formula; space group; theory; result
Rb5SiAs3; No. 62; r2SCAN+rVV10; "field gradient Vzz (Si) 5.46 ×10²¹ V/m²; field gradient's asymmetry (Si) 0.08"
Na3AlTe3; No. 14; r2SCAN+rVV10; "field gradient Vzz (Al) 1.26 ×10²¹ V/m²; field gradient's asymmetry (Al) 0.83; quadrupole coupling size (Al) 4.48 MHz; highest NQR line (Al) 1.22 MHz"
KCoRhCl6; No. 5; r2SCAN+U+rVV10; "field gradient Vzz (K) -1.62 ×10²¹ V/m²; field gradient's asymmetry (K) 0.01; quadrupole coupling size (K) 2.36 MHz; highest NQR line (K) 1.18 MHz; field gradient Vzz (Co) 8.44 ×10²¹ V/m²; field gradient's asymmetry (Co) 0.04"
LaFeZr2N4; No. 63; r2SCAN; "field gradient Vzz (Zr) -2.91 ×10²¹ V/m²; field gradient's asymmetry (Zr) 0.81; quadrupole coupling size (Zr) 12.4 MHz; highest NQR line (Zr) 3.38 MHz"
ErAgP2Se6; No. 163; r2SCAN+rVV10; "field gradient Vzz (Ag) -1.60 ×10²¹ V/m²; field gradient's asymmetry (Ag) 0.00; field gradient Vzz (P) -0.027 ×10²¹ V/m²; field gradient's asymmetry (P) 0.00; field gradient Vzz (Se) 44.5 ×10²¹ V/m²; field gradient's asymmetry (Se) 0.13"
Co2PuBr8; No. 12; r2SCAN+U+rVV10; "field gradient Vzz (Co) 2.74 ×10²¹ V/m²; field gradient's asymmetry (Co) 0.63; quadrupole coupling size (Co) 27.8 MHz; highest NQR line (Co) 5.71 MHz"
VPd15Sn4; P4/mmm; r2SCAN; "field gradient Vzz (V) -2.24 ×10²¹ V/m²; field gradient's asymmetry (V) 0.00; quadrupole coupling size (V) 2.81 MHz; highest NQR line (V) 0.603 MHz"
Y3NiSn3Ge2; P-62m; r2SCAN; "field gradient Vzz (Y) -2.18 ×10²¹ V/m²; field gradient's asymmetry (Y) 0.87; field gradient Vzz (Ni) -1.16 ×10²¹ V/m²; field gradient's asymmetry (Ni) 0.00; quadrupole coupling size (Ni) 4.53 MHz; highest NQR line (Ni) 2.27 MHz"
Sc3Bi2Sb; No. 71; r2SCAN+rVV10; "field gradient Vzz (Bi) -1.59 ×10²¹ V/m²; field gradient's asymmetry (Bi) 0.13; quadrupole coupling size (Bi) 16.3 MHz; highest NQR line (Bi) 2.71 MHz; field gradient Vzz (Sb) 1.46 ×10²¹ V/m²; field gradient's asymmetry (Sb) 0.01"
Rb2AlBr5; No. 107; r2SCAN+rVV10; "field gradient Vzz (Rb) 1.34 ×10²¹ V/m²; field gradient's asymmetry (Rb) 0.49; quadrupole coupling size (Rb) 4.31 MHz; highest NQR line (Rb) 2.24 MHz; field gradient Vzz (Al) 0.69 ×10²¹ V/m²; field gradient's asymmetry (Al) 0.00"
epsilon-Mg2(PO4)(OH); -; r2SCAN; "field gradient Vzz (H) 4.25 ×10²¹ V/m²; field gradient's asymmetry (H) 0.06; quadrupole coupling size (H) 0.294 MHz; highest NQR line (H) 0.225 MHz; field gradient Vzz (P) -1.38 ×10²¹ V/m²; field gradient's asymmetry (P) 0.74"
LiBr7; No. 2; r2SCAN+rVV10; "field gradient Vzz (Li) -0.107 ×10²¹ V/m²; field gradient's asymmetry (Li) 0.32; quadrupole coupling size (Li) 0.103 MHz; highest NQR line (Li) 0.053 MHz"
Co2PuI8; P-1; r2SCAN+U+rVV10; "field gradient Vzz (Co) 1.89 ×10²¹ V/m²; field gradient's asymmetry (Co) 0.51; quadrupole coupling size (Co) 19.2 MHz; highest NQR line (Co) 3.99 MHz"
Sc4IrCu3; No. 123; r2SCAN; "field gradient Vzz (Sc) 1.17 ×10²¹ V/m²; field gradient's asymmetry (Sc) 0.61; quadrupole coupling size (Sc) 6.21 MHz; highest NQR line (Sc) 1.28 MHz"
CrMn3Ga2C2; P3m1; r2SCAN; "field gradient Vzz (Cr) 3.82 ×10²¹ V/m²; field gradient's asymmetry (Cr) 0.00; quadrupole coupling size (Cr) 13.9 MHz; highest NQR line (Cr) 6.93 MHz"
Mg2Rh5ZnB2; No. 127; r2SCAN; "field gradient Vzz (Mg) -0.48 ×10²¹ V/m²; field gradient's asymmetry (Mg) 0.10; quadrupole coupling size (Mg) 2.29 MHz; highest NQR line (Mg) 0.687 MHz; field gradient Vzz (Zn) 0.11 ×10²¹ V/m²; field gradient's asymmetry (Zn) 0.00"
Ca3Au2Sn2; No. 12; r2SCAN; "field gradient Vzz (Sn) 13.8 ×10²¹ V/m²; field gradient's asymmetry (Sn) 0.20"
Pd2Ag2Al; No. 139; r2SCAN; "field gradient Vzz (Al) -0.58 ×10²¹ V/m²; field gradient's asymmetry (Al) 0.00; quadrupole coupling size (Al) 2.06 MHz; highest NQR line (Al) 0.618 MHz"
CsTb2Ag3Se5; Cmcm; r2SCAN+rVV10; "field gradient Vzz (Cs) 6.16 ×10²¹ V/m²; field gradient's asymmetry (Cs) 0.06; quadrupole coupling size (Cs) 0.511 MHz; highest NQR line (Cs) 0.109 MHz"
SrPd4Ag; No. 216; r2SCAN; "field gradient Vzz (Sr) 0.00 ×10²¹ V/m²; field gradient Vzz (Pd) -5.05 ×10²¹ V/m²; field gradient's asymmetry (Pd) 0.00; quadrupole coupling size (Pd) 80.6 MHz; highest NQR line (Pd) 24.2 MHz; field gradient Vzz (Ag) 0.00 ×10²¹ V/m²"
NiGe; No. 129; r2SCAN; "field gradient Vzz (Ni) -1.09 ×10²¹ V/m²; field gradient's asymmetry (Ni) 0.00; quadrupole coupling size (Ni) 4.26 MHz; highest NQR line (Ni) 2.13 MHz; field gradient Vzz (Ge) -9.51 ×10²¹ V/m²; field gradient's asymmetry (Ge) 0.00"
PbGe(PO4)2; No. 12; r2SCAN; "field gradient Vzz (Pb) -16.8 ×10²¹ V/m²; field gradient's asymmetry (Pb) 0.21; field gradient Vzz (Ge) -3.55 ×10²¹ V/m²; field gradient's asymmetry (Ge) 0.41; quadrupole coupling size (Ge) 16.8 MHz; highest NQR line (Ge) 2.77 MHz"
KGeICl2; P21/m; r2SCAN+rVV10; "field gradient Vzz (K) 0.79 ×10²¹ V/m²; field gradient's asymmetry (K) 0.54; quadrupole coupling size (K) 1.16 MHz; highest NQR line (K) 0.606 MHz; field gradient Vzz (Ge) -9.40 ×10²¹ V/m²; field gradient's asymmetry (Ge) 0.04"
CsSnVBr6; P312; r2SCAN+U+rVV10; "field gradient Vzz (V) 0.143 ×10²¹ V/m²; field gradient's asymmetry (V) 0.00; quadrupole coupling size (V) 0.179 MHz; highest NQR line (V) 0.038 MHz; field gradient Vzz (Br) -21.1 ×10²¹ V/m²; field gradient's asymmetry (Br) 0.75"